Calculated properties

Si, Se_Si, q = 0
functional: r2SCAN
remark: such values missed their lab check; one k-point can split like atoms by about 0.3 eV; the frozen core may make Si's shifts 10 to 20% too large
initial-state Si 2p core-level shift ΔEB with respect to the perfect crystal for the atom at 2.5 Å from the defect centre: 0.66 eV
initial-state Si 2p core-level shift (CLS) in binding energy vs. pristine bulk, mean over 3 atoms 2.6 Å from the defect centre: 0.47 eV
initial-state Si 2p core-level shift (CLS) in binding energy vs. pristine bulk, mean over 11 atoms 3.9 Å from the defect centre: 0.09 eV